Simulation summary

| Crystal | Symmetry | System | Theory | Remark | Result |
|---|---|---|---|---|---|
| BeZn2Se3 | P3m1 | - | PBEsol | - | lowest optical phonon frequency at Γ (imaginary shown as negative) 49.89 cm⁻¹; κl,avg (300 K) 16.83 W m-1 K-1; in-plane (⊥ c) lattice thermal conductivity at 300 K 17.88 W m-1 K-1; c-axis component of the lattice thermal conductivity tensor at 300 K 14.73 W m-1 K-1; κl,avg (300 K, no isotope scattering) 17.85 W m-1 K-1 |
| MgHg4Se4Te | I-4m2 | - | HISS+SOC | - | cell volume per atom 29.1 Å³ per atom |
| PtCoO2 delafossite | - | +2.4% biaxial strain in the (0001) plane | vdW-DF-cx | - | cell volume per atom 10.6 Å³ per atom |
| ScAl4P5 | I-4 | - | r2SCAN | doubtful | effective mass of electrons 0.61 m_e |
| VMo | Cmmm | - | optB86b-vdW | - | computed E_gap 0.00 eV |
| Cd2HgMgSSe3 | Pm | - | PBEsol | - | effective mass of electrons 0.07 m_e |
| ordered Mg0.5Cd0.5O | R3m | - | r2SCAN | without LO-TO splitting | ω_max(Γ) 577 cm⁻¹ |
| Cs2SrCaH6 | Fm-3m | - | r2SCAN | - | computed direct band gap 3.441 eV |